crystal  space group  functional  result  experiment
tetragonal LaOF  P4/nmm, #129  r2SCAN meta-GGA  crystallographic density Dx 5.97 g cm⁻³; decomposition energy (negative if stable) -58 meV/atom; atomisation energy per atom 6.71 eV per atom  LaOF (CaF2 type, Fm-3m): density 6 g/cm³ (X-ray density from lattice constants, X-ray diffraction)
S1 Se1 Zr1  P3m1, #156  r²SCAN+rVV10  cell volume per atom 24.3 Å3/atom  -